compound, space group, functional, remark, mixing enthalpy with respect to Immm MgCd2SSe2 and Immm MgCd2STe2 [meV atom⁻¹]
MgCd2STeSe, C2/c, PET-OMat-S (machine-learned potential), doubtful: the cell and its end members may not have kept one structure, 6.026